Q: What does r2SCAN+rVV10 give for an O atom (bonded to H and C; donating an H bond to Cl) of intact adsorbed HCOOH on chlorinated monoclinic HfO$_2$($\bar{1}$11), with 2.3 terminal Cl and 6.9 bridging Cl per nm² (coverage 0.76 per nm²)?
A: The bonded O–H distance is 1.00 Å, the bonded O–C distance is 1.29 Å, the H···acceptor distance of the hydrogen bond donated to Cl is 2.06 Å and the height above the topmost non-hydrogen atom of the adsorbate-free surface is 1.9 Å.